Formula  Symmetry  Case  Method  Result
Ca48HfAl17  P-1  -  r2SCAN  shear modulus 19 GPa; Young's modulus 47 GPa
Pt5Cd2AlSi7  Imm2  -  r2SCAN  calculated band gap 0.00 eV
Bi8S3  R-3m  -  HSE06 with spin-orbit coupling  narrowing of HSE06's band gap by spin-orbit coupling 0.00 eV
Zr8O3N  C2/m  neutral point defect V_N, N-rich  r2SCAN  formation energy 4.01 eV
Hg3Bi2Sb2  R-3m  -  r2SCAN+D4  formation energy 0.04 eV/atom
Cs2Ir5O10  P21/m  -  r2SCAN  volume 17.2 Å³/atom
CaCoSi  P4/nmm  -  r2SCAN  density 3.86 g/cm³; energy above competing phases 8 meV/atom; cohesive energy 4.30 eV/atom; states at Fermi level 0.43 per eV per atom
KCa2YTe4  Cmmm  -  HSE06  calculated band gap 2.11 eV
(100) GaSiAs surface  Cmc21  -  r2SCAN+rVV10  ionization energy 5.05 eV
Na3Li(C2O4)2  P-1  -  G0W0 with the Bethe-Salpeter equation (from r2SCAN)  calculated optical gap by G0W0 and the Bethe-Salpeter equation 4.17 eV; calculated binding energy of the exciton that the optical gap counts 3.06 eV
MgCdZnAs2  P42/nmc  -  r2SCAN  bulk modulus 55 GPa
Cs2Hg3C22  Cmmm  -  r2SCAN  formation energy -0.04 eV/atom